Calculated properties

PBE gives Mg2ZrTiS6 (R3) a unit cell dimension a of 6.356 angstrom and a c-axis lattice parameter of 17.47 angstrom.
r²SCAN predicts that the point defect Se_P (site 2 of 2) in ordered Ta0.5Nb0.5P (Pc) (1 in 16) has a unit cell dimension a of 4.724 angstrom, a cell parameter along the b axis of 4.725 angstrom, a c-axis lattice parameter of 6.183 angstrom, an average distance from the dopant site to its 6 nearest neighbors of 2.592 angstrom and a change in average atomic volume of 0.628 %.